Computed values

| Crystal | System | Functional | Remark | Result |
|---|---|---|---|---|
| reaction Ru(Me-amd)2* + O* → Ru(CH3NC(CH3)NCH2)(Me-amd)* + OH* on Ru(10-15) | Me-amd: N,N'-dimethylacetamidinate | RPBE//rev-vdW-DF2 | this method puts whole depositions too far uphill | ΔE_r (each adsorbed species calculated separately) 0.12 eV |
| amorphous In-Ga-Zn oxide (In:Ga:Zn = 5:1:6) | Ga atom (neighbours O at 1.84, 2.01, 2.04 and 2.07 Å; H at 1.68 Å; nearest metal Zn at 2.80 Å; 1.68 Å from the defect) at an O vacancy holding two H (charge +2; as one H on metal and a hydroxyl; the missing O was bonded to 2 In and 1 Ga; nearest metals Ga at 1.8 Å, In at 2.3 Å, In at 2.4 Å, Zn at 3.4 Å and Zn at 3.7 Å) | HSE06 ΔSCF on r2SCAN geometries | not checked against measurements; a learned potential made the glass; without the cell's charged background, about 0.2 eV higher per unit of positive charge | Ga 2p XPS binding energy shift vs. the mean over Ga atoms in the defect-free film 0.20 eV |